First-principles data

At the r2SCAN level, Zr5Sc3Si (Fmm2, orthorhombic) shows an average distance between Zr and its 12 nearest neighbours of 3.151 Å.
According to r2SCAN, Zr2Ta3Si4 (P2_1/c, monoclinic) has an average distance between Zr and its 12 nearest neighbours of 3.019 Å.
According to r2SCAN, HfZrTi2Ni4Si4 (Cm, monoclinic) has an average distance between Zr and its 12 nearest neighbours of 2.942 Å.